[LDA] layered hexagonal Al0.67Sc0.33N doped with 8.33 cat% La, held flat, pinned to the wurtzite polymorph's (0001) surface mesh, biaxial in-plane strain of +2%, cation disorder from a single Al28Sc16La4N48 SQS (remark: not checked against measurements): energy relative to the wurtzite film = 155.0 meV per formula unit
[r²SCAN+rVV10] layered hexagonal AlN doped with 16.7 cat% Y, held flat, pinned to the wurtzite polymorph's (0001) surface mesh, biaxial in-plane strain of -1%, cation disorder from a single Al40Y8N48 SQS (remark: not checked against measurements): energy relative to the wurtzite film = 466.1 meV per formula unit
[LDA] layered hexagonal AlN doped with 8.33 cat% In, held flat, pinned to the wurtzite polymorph's (0001) surface mesh, biaxial in-plane strain of +2%, cation disorder from a single Al44In4N48 SQS (remark: not checked against measurements): energy relative to the wurtzite film = 300.0 meV per formula unit
[r²SCAN+rVV10] layered hexagonal ZnO doped with 50 cat% Mg, held flat, pinned to the wurtzite polymorph's (0001) surface mesh, biaxial in-plane strain of 0%, cation disorder from a single Zn24Mg24O48 SQS (remark: not checked against measurements): energy relative to the wurtzite film = 170.8 meV per formula unit
[GGA-PBEsol] layered hexagonal AlN doped with 8.33 cat% Sc, held flat, pinned to the wurtzite polymorph's (0001) surface mesh, biaxial in-plane strain of -2%, cation disorder from a single Al44Sc4N48 SQS (remark: not checked against measurements): energy relative to the wurtzite film = 504.6 meV per formula unit
[r²SCAN+rVV10] layered hexagonal AlN doped with 16.7 cat% In, held flat, pinned to the wurtzite polymorph's (0001) surface mesh, biaxial in-plane strain of -1%, cation disorder from a single Al40In8N48 SQS (remark: not checked against measurements): energy relative to the wurtzite film = 585.5 meV per formula unit
[LDA] layered hexagonal (held flat) GaN with Sc on 50% of the cation sites, clamped to the wurtzite phase's (0001) plane at 0% biaxial strain, one quasi-random Ga24Sc24N48 cell (remark: not checked against measurements): energy relative to the wurtzite film = 146.3 meV per formula unit
[GGA-PBEsol] layered hexagonal GaN doped with 8.33 cat% Gd, held flat, pinned to the wurtzite polymorph's (0001) surface mesh, biaxial in-plane strain of -3%, cation disorder from a single Ga44Gd4N48 SQS (remark: not checked against measurements): energy relative to the wurtzite film = 563.1 meV per formula unit
[GGA-PBEsol] layered hexagonal GaN doped with 8.33 cat% Lu, held flat, pinned to the wurtzite polymorph's (0001) surface mesh, biaxial in-plane strain of -3%, cation disorder from a single Ga44Lu4N48 SQS (remark: not checked against measurements): energy relative to the wurtzite film = 597.3 meV per formula unit
[r²SCAN] layered hexagonal GaN doped with 25 cat% Sc, held flat, pinned to the wurtzite polymorph's (0001) surface mesh, biaxial in-plane strain of -3%, cation disorder from a single Ga36Sc12N48 SQS (remark: not checked against measurements): energy relative to the wurtzite film = 545.3 meV per formula unit
[HSE06 on r²SCAN+rVV10 geometries] layered hexagonal (held flat) Al0.67Sc0.33N with B on 16.7% of the cation sites, clamped to the wurtzite phase's (0001) plane at +2% biaxial strain, one quasi-random Al24Sc16B8N48 cell (remark: not checked against measurements): energy relative to the wurtzite film = 210.9 meV per formula unit
[HSE06 on r²SCAN+rVV10 geometries] layered hexagonal GaN doped with 16.7 cat% B, held flat, pinned to the wurtzite polymorph's (0001) surface mesh, biaxial in-plane strain of -2%, cation disorder from a single Ga40B8N48 SQS (remark: not checked against measurements): energy relative to the wurtzite film = 427.7 meV per formula unit